Calculated properties

regular Si–Si bond carrying 2 additional F atoms, near the SiO$_2$/Si-strained Si$_{0.75}$Ge$_{0.25}$(001) interface, 1.5 angstroms inside the Si$_{0.75}$Ge$_{0.25}$ from interface 1 / HISS (remark: one site in one model; includes a wider rearrangement of the stack; its depth differs with its charge; not checked against measurements) / binding energy (positive if bound) relative to 2 free F atoms (charge 0 before and after): 9.11 eV / binding energy (positive if bound) relative to 2 free F atoms (Fermi level at the VBM of Si0.75Ge0.25): 9.11 eV / binding energy (positive if bound) relative to 2 free F atoms (Fermi level at mid-gap of Si0.75Ge0.25): 9.11 eV / binding energy (positive if bound) relative to 2 free F atoms (Fermi level at the CBM of Si0.75Ge0.25): 9.11 eV
elementary step NH$_3$* ⟶ NH$_2$* + H* on a Ru(10$\bar{1}$5) surface precovered with trimethylenemethane, C(CH2)3, at 2.2 nm⁻², 1.35 nm² cell, tmm: trimethylenemethane / RPBE//rev-vdW-DF2 (remark: the layer has a lower arrangement that the search missed; counts from the reactant's rearranged layer; the top may be too high, as its layer is in a higher form than the reactant's; the search may have missed a lower arrangement of the layer) / energy of the transition state less that on the clean surface, both relative to the gas: 0.05 eV
bare Rh(111), Cl atom (bonded to Ta) of intact adsorbed TaCl5, coverage 1.01 per nm² / PBEsol ΔSCF on r²SCAN+rVV10 geometries (remark: not checked against measurements; a charge-transfer final state, so the main line may lie higher) / core-level Cl 2p3/2 binding-energy shift (relative to Cl bonded to Ta in gaseous TaCl5, a mean over 5 such atoms, after adding the adsorbate-free surface's work function): -2.85 eV
Zn_Se in free-standing monolayer 2H-WSe$_2$ / HSE (remark: such values missed their lab check) / transition level above valence band (+1/0): 0.24 eV / transition level below conduction band (+1/0): 1.84 eV / transition level relative to the vacuum level (+1/0): -5.24 eV / transition level above valence band (0/-1): 1.49 eV / transition level below conduction band (0/-1): 0.58 eV / transition level relative to the vacuum level (0/-1): -3.98 eV
α-Al2O3 (R-3c), La on Al's site next to a vacancy of O, charge +2 / r²SCAN (remark: such values missed their lab check) / initial-state O 1s binding-energy shift from the perfect crystal (one atom 1.7 Å from the defect's centre): 0.73 eV / initial-state O 1s binding-energy shift from the perfect crystal (one atom 1.9 Å from the defect's centre): 1.08 eV / initial-state O 1s binding-energy shift from the perfect crystal (one atom 2.2 Å from the defect's centre): 0.27 eV / initial-state O 1s binding-energy shift from the perfect crystal (one atom 2.5 Å from the defect's centre): -0.02 eV / initial-state O 1s binding-energy shift from the perfect crystal (one atom 2.6 Å from the defect's centre): 0.49 eV / initial-state O 1s binding-energy shift from the perfect crystal (one atom 2.8 Å from the defect's centre): 0.81 eV
H elimination from adsorbed AlH$_2$(acac), giving adsorbed AlH(acac) and H, on Mo(110), acac: acetylacetonate / RPBE//rev-vdW-DF2 / activation barrier from the adsorbed reactant: 0.08 eV / energy of the transition state relative to the gas-phase reactant: -1.36 eV
polar orthorhombic (Pca21) Hf0.5Zr0.5O2 with Mg on 6.25% of the cation sites and Ta on 12.5% of the cation sites, stress-free, one quasi-random Hf13Zr13Ta4Mg2O64 cell / r²SCAN (remark: not checked against measurements) / mean optical permittivity: 4.88
C$_2$H$_2$ adsorbed on the (131) surface of C54-phase TiSi$_2$ with mixed Si/Ti termination (lattice parameters a < b < c) / RPBE//rev-vdW-DF2 (remark: the same calculation in rev-vdW-DF2 missed its lab check on binding energies) / harmonic free energy of adsorption at 10 Pa (200 °C): -0.96 eV / harmonic free energy of adsorption at 10 Pa (300 °C): -0.69 eV / harmonic free energy of adsorption at 10 Pa (400 °C): -0.43 eV
HCO* → CO* + H* step on a θ-CuAl$_2$(101) slab with mixed Al/Cu termination / RPBE//rev-vdW-DF2 (remark: not checked against measurements; the surface itself rearranges) / reaction energy (each species adsorbed separately): 0.14 eV
amorphous multicomponent oxide with In, Ga and Zn cations in a mole ratio of 1:1:2, O atom (bonded to 1 In, 1 Ga and 1 Zn; 3.09 Å from the defect) at an O vacancy (charge 0; the missing O was bonded to 2 In and 1 Ga; nearest metals Ga at 1.5 Å, In at 1.7 Å, In at 2.2 Å, Ga at 3.3 Å and Ga at 3.5 Å) / HSE06 on r²SCAN geometries (remark: such values missed their lab check; a learned potential made the glass) / quadrupole coupling C_Q of ¹⁷O: 5.24 MHz
interstitially incorporated Zr in amorphous Ni$_{55}$W$_{45}$, initially placed in the largest voids and relaxed, averaged over sites / PBEsol on r²SCAN geometries (remark: not checked against measurements; a learned potential made the glass; other atoms move most in some hops) / solution energy at the easiest hop's saddle (against bulk Zr): 2.59 eV
reaction Al(CH3CH(CH2)CH3)3* → Al(CH3CH(CH2)CH3)2* + CH3CH(CH2)CH3* on Al-terminated RuAl(100) precovered with 6.2 CO per nm², slab area 1.61 × 10⁻¹⁴ cm² per cell / harmonic transition-state theory on rev-vdW-DF2 (remark: this method missed its lab check on clean surfaces' barriers; the layer rearranges into a higher form than its reference, and a lower one may exist; an adsorbed state may be short-lived; the barrier may be far too high, as the path may not begin at the reactant's lowest pose; only an estimate, as no saddle converged; may be too fast, as any rise to the separated fragments isn't counted) / log10 of the forward rate constant in s⁻¹ (200 °C): 0.6 / log10 of the forward rate constant in s⁻¹ (300 °C): 2.8 / log10 of the forward rate constant in s⁻¹ (400 °C): 4.3
bare Co(0001) surface, surface Co atom (bonded to 9 Co, and to C and Co of the adsorbate; level with the adsorbate-free surface's top heavy atom; one of 2 alike) beside intact adsorbed CoCp(CO)2, at a coverage of 1.19/nm² / RPBE ΔSCF on r²SCAN+rVV10 geometries (remark: its lab check passed, but had no case like this; its calibration, in a metal, may not carry over; about the mean of a spin-split line) / core-level Co 2p3/2 binding energy (from the Fermi level, calibrated to one measured line): 778.24 eV
gallium(III) nitride, F$_{\mathrm{i}}$-Ge$_{\mathrm{Ga}}$ pair, charge +1, spin 1/2, about C1 symmetry, nucleus: N with 4 Ga at 1.94 to 1.97 Å, 2.74 Å from the atom with the most spin / r²SCAN on HSE06 geometries (remark: this charge is never the stable one) / quadrupole coupling eQVzz/h of ¹⁴N: 0.22 MHz / net spin on the atom (in its Voronoi cell): 0.084 electrons
As$_2$Se$_3$ with an amorphous structure, one H2 molecule, solute at rest in its lowest-energy site in one amorphous cell, centred 3.15 Å from the nearest atom of the solute-free host, minimum solute–host separation r(H–As) = 3.14 Å / r²SCAN+rVV10 (remark: a learned potential made the glass) / Bader charge of the molecule: -0.02 e / bond length in the molecule: 0.749 Å / largest displacement of an atom of the glass: 0.09 Å / strain energy of the glass: 0.00 eV
the aqueous oxidation of the Al-P bond of Al(OH)2(H2O)-PH2 (a cluster model of AlP) by Br2, 3 further explicit waters, etchant at 1 mol/L, multistep oxidation / ωB97M-V/SMD//B3LYP-D4 (remark: this method missed its lab check; includes the metal's uptake of water; the metal may hold too few waters) / Gibbs energy of the reactant complex relative to the separated reactants (25 °C): 4.3 kJ/mol / Gibbs energy of the intermediate relative to the separated reactants (with the bond whole and no new group other than water on the metal after the oxidant has split, 25 °C): -198.7 kJ/mol / Gibbs energy of the product complex relative to the separated reactants (25 °C): -345.5 kJ/mol
amorphous multicomponent oxide with In, Ga and Zn cations in a mole ratio of 1:2:1, O atom (bonded to 1 In, 1 Ga and 1 Zn; 3.24 Å from the defect) at interstitial H (charge -1; as a hydroxyl; nearest metals Zn at 2.5 Å, Ga at 2.5 Å, Ga at 2.6 Å, Zn at 2.9 Å and Ga at 3.1 Å) / LAK on r²SCAN geometries (remark: such values missed their lab check; a learned potential made the glass; it may ionize in a larger cell; metals trap two of the electrons, and in HSE06 such forms are almost never as stable as charge +1; includes a lasting rearrangement of the glass) / quadrupole coupling C_Q of ¹⁷O: 5.65 MHz
InAlP$_2$ in the P-4m2 structure with 3.12% substitution of Al by Si (3.4×10²⁰ cm⁻³), neutral dopants arranged periodically in an ordered alloy, fixed undoped r2SCAN cell, without spin-orbit interaction / LAK on r²SCAN geometries (remark: the same calculation in HSE06 missed its lab check) / calculated change in the band gap on doping (between the host-like band edges): -0.027 eV
clean h-La$_2$O$_3$(0001) surface, ordered monolayer of the carboxylic acid C9H18O2 (R-COOH → RCOO* + H*, R = octyl, H* on a surface anion) / BEEF-vdW on rev-vdW-DF2 geometries (remark: this kind of calculation missed its lab check; at one density or more, includes a rearrangement of the surface) / packing density with the lowest energy per molecule (out of 2.99, 3.74 and 4.99): 2.99 molecules/nm²
dissociation of cyclic CH(SiI$_2$)CHCHCHCH* into (Cp)* + SiI$_2$* on Si-terminated Mo$_5$Si$_3$(110) / RPBE//rev-vdW-DF2 (remark: not checked against measurements) / reaction energy (each species adsorbed separately): 0.16 eV
interstitial O defect in the near-interface region of a SiO$_2$/4H-SiC(1$\bar{1}$00) stack, 0.0 Å into the 4H-SiC from interface 2, bonded to 1 C + 1 Si at charge +1, bonded to 2 Si at charge -2, Fermi level at the VBM of 4H-SiC, against O2 molecules / HISS (remark: one site in one model; the defect moves or rebonds away from this site; not checked against measurements) / formation energy (charge -2): 5.40 eV
wurtzite-phase Al$_{0.67}$Sc$_{0.33}$N (0001) layer between two grounded Ru (0001) contacts, 8 cation planes thick, ordered alloy with zigzag chains of the rarer cation, hcp Ru strained to fit the film, abrupt single-domain model, with 2/3 N added for each outermost cation at its top interface, polarized toward the top interface / LDA on r²SCAN+rVV10 geometries (remark: not checked against measurements) / shift of the top interface's electron barrier from the stoichiometric interface's: 0.34 eV
bixbyite In2O3 (Ia-3), Ge on In's site next to Zn on In's site, charge +1, spin 1/2, on the In site with 6 O at a mean 2.18 Å and the In site with 6 O at a mean 2.19 Å, about C1 symmetry, nucleus: In with 6 O at 2.11 to 2.43 Å, 2.43 Å from the atom with the most spin / HSE (remark: a lower, rearranged state exists) / quadrupole coupling eQVzz/h of ¹¹⁵In: -134 MHz / field-gradient asymmetry η: 0.19 / net spin on the atom (in its Voronoi cell): -0.004 electrons / net s spin on the atom (in its PAW sphere): -0.008 electrons / net p spin on the atom (in its PAW sphere): -0.005 electrons / net d spin on the atom (in its PAW sphere): 0.007 electrons
gaseous TaCl5(OH2), name: aquapentachlorotantalum / binary-encounter-Bethe (BEB) theory on G0W0 levels//ωB97X-D3(BJ) (remark: not checked against measurements) / total electron-impact ionization cross section at 100 eV: 23.2 Å² / total electron-impact ionization cross section at 200 eV: 18.0 Å² / total electron-impact ionization cross section at 500 eV: 10.4 Å² / total electron-impact ionization cross section at 1000 eV: 6.27 Å²
Al(CH3CH(CH2)CH3)2 adsorbed on Al-terminated D023-ZrAl3(110) / rev-vdW-DF2 (remark: some starts fell apart, so it may be short-lived) / net Bader charge on the adsorbate: -0.49 e / work function change on adsorption (one adsorbate per 1.47 nm²): -0.24 eV / highest harmonic wavenumber of the adsorbate: 3000 cm-1
rhenium (P6$_3$/mmc), vacancy-mediated hafnium diffusion, substitutional on the Re site, paired with V_Re / PBEsol on r²SCAN geometries (remark: not checked against measurements) / migration barrier (within the (001) plane): 1.76 eV / upper bound on the migration barrier (in all three dimensions): 1.88 eV / top of the highest hop in which the guest moves (above the lowest guest-vacancy pair): 0.15 eV / solute-vacancy binding energy (positive if they attract): 0.54 eV
aluminum nitride, Zr$_{\mathrm{Al}}$-Sc$_{\mathrm{Al}}$ pair, charge -1, spin 1, about Cs symmetry, nucleus: Sc with 4 N at 2.07 to 2.13 Å, part of the defect, 2.79 Å from the atom with the most spin / HSE / net spin on the atom (in its Voronoi cell): 0.453 electrons / net s spin on the atom (in its PAW sphere): 0.007 electrons / net p spin on the atom (in its PAW sphere): 0.033 electrons / net d spin on the atom (in its PAW sphere): 0.338 electrons
aqueous oxidation of the Si-Sb bond of SiH2(OH)-SbH2 (a cluster model of antimony-doped silicon) by ClO⁻, 3 further explicit waters, etchant at 1 mol/L, a second alternative to the lowest path found, multistep oxidation / PBE0-D3(BJ)/SMD//B3LYP-D4 (remark: this method missed its lab check; only the oxidant's O transfer was searched, and its Cl transfer may be much faster) / Gibbs energy barrier at 25 °C (largest rise from the reactants or any minimum reached first): 40.9 kJ/mol
4H-silicon carbide (P6$_3$mc), Ti$_{\mathrm{Si}}$-Mg$_{\mathrm{Si}}$ pair, 4H polytype, charge 0, spin 1, on the quasi-cubic site of Si and the quasi-cubic site of Si, about C1 symmetry, nucleus: Si with 4 C at 1.85 to 1.88 Å, 1.85 Å from the atom with the most spin / r²SCAN on HSE06 geometries (remark: the ground state is unsure; the isotropic part lacks core polarization) / isotropic ²⁹Si hyperfine coupling a: 13.6 MHz / axial ²⁹Si hyperfine coupling b (A∥ = a + 2b): 0.43 MHz
V_O–2H complex near the interface of SiO$_2$ on the polar GaN faces, GaN(0001)/a-SiO$_2$, Ga face, interface 1, distance 2.5 Å into a-SiO$_2$ / HSE (remark: one site in one model; the defect moves or rebonds away from this site; the passivant doesn't stay bonded at the defect; not checked against measurements) / binding energy (positive if bound) relative to 2 separate atoms of interstitial H 3.9 Å into the amorphous SiO2 (Fermi level at the VBM of GaN): -1.88 eV
amorphous multicomponent oxide with In, Ga and Zn cations in a mole ratio of 4:1:1, O atom (bonded to 2 In and 1 Zn at 1.98 to 2.13 Å), no defects, quench #5 / LAK on r²SCAN geometries (remark: such values missed their lab check; a learned potential made the glass) / quadrupole coupling C_Q of ¹⁷O: 2.66 MHz
V_O near the GeO$_2$/Ge(001) interface, 2.1 Å into the amorphous GeO2 from interface 1, total charge 0, reaction: Ge-Ge + HF → Ge-F + H-Ge / r²SCAN + transition-state theory with a kT/h prefactor (remark: one path at one site in one model; not checked against measurements) / log10 of the zero-point-corrected reverse rate per second (at 125 °C): -5.9 / log10 of the zero-point-corrected reverse rate per second (at 400 °C): 2.0